ScAsO4 in I41/a by GGA-PBEsol -> modulus of rigidity (Hill average) 77.08 GPa, polycrystalline Young's modulus (Hill) 201.5 GPa, second-order elastic constant C11 334.4 GPa, second-order elastic constant C12 142.8 GPa, second-order elastic constant C13 103.0 GPa, second-order elastic constant C33 235.1 GPa
Y2W2S9 in P-1 by PET-OMAD-S (machine-learned potential) -> modulus of rigidity (Hill average) 23.89 GPa, polycrystalline Young's modulus (Hill) 60.97 GPa, ν (Hill average) 0.276, polycrystalline longitudinal elastic wave velocity vl 3.913 km s⁻¹, transverse acoustic velocity vT in polycrystalline form 2.176 km s⁻¹, θD from the mean sound velocity 261.0 K
Ba4ZrSnO8 in Cmmm by rigid-ion Morse (force field) -> modulus of rigidity (Hill average) 51.01 GPa, polycrystalline Young's modulus (Hill) 131.7 GPa, highest zone-center phonon frequency of the computed cell 862.0 cm⁻¹, ν (Hill average) 0.291, polycrystalline longitudinal elastic wave velocity vl 5.241 km s⁻¹, transverse acoustic velocity vT in polycrystalline form 2.844 km s⁻¹
W2SiP in P4mm by PET-OMAD-S (machine-learned potential) -> modulus of rigidity (Hill average) 150.7 GPa, polycrystalline Young's modulus (Hill) 371.8 GPa, second-order elastic constant C11 368.0 GPa, second-order elastic constant C12 168.9 GPa, second-order elastic constant C13 153.1 GPa, second-order elastic constant C33 411.6 GPa